HSE06 gives Y₃CuSi₂Al₃ (P6̄2m) a N(E) within ~0.2 eV of EF of 0.384 states/eV per atom.